DFT results

HfTiS4 (space group P21/m), neutral S vacancy (next to 3 Ti), 36-atom cell
functional: r²SCAN+rVV10
computed width of the largest electronic gap close to EF: 0.627 eV
computed E_gap (HOMO-LUMO): 0.000 eV

Sr₂Ca₂MgCdP₄ (space group Cm)
functional: r²SCAN+rVV10
computed bandgap energy: 1.5 eV

V2MnSn3Si3 (space group C2)
functional: DFT-r2SCAN
remark: doubtful
electronic density of states near the Fermi level (within about 0.4 eV): 0.444 states/eV per atom
DOS spin polarization near EF: -15.53 %
largest on-site spin moment: 2.918 μB

Ge₂SiC (space group R3m)
functional: DFT (LDA)
electronic density of states near the Fermi level (within about 0.4 eV): 0.142 states/eV per atom

Ca2PbBr6 (space group C2/m), sheet, 1 layer
functional: rVV10
computed bandgap energy: 3.5 eV

intermetallic HfIn₂(0 1 0) surface (space group Cmmm), 20.2 Å film
functional: DFT (LDA)
work function φ: 4.2 eV

sodium tin bromide Na₂SnBr₄ (space group Cmmm), neutral missing bromine atom (V_Br) (5-fold site), 28-atom cell
functional: optB86b-vdW
total magnetic moment per cell: 1.003 μB
largest on-site spin moment: 0.416 μB

sodium lithium cobalt hydride Na₂LiCoH₆, (110) thin film, about 7 Å thick, with F for the outermost H
functional: DFT-HSE06
electron affinity (EA): 3.7 eV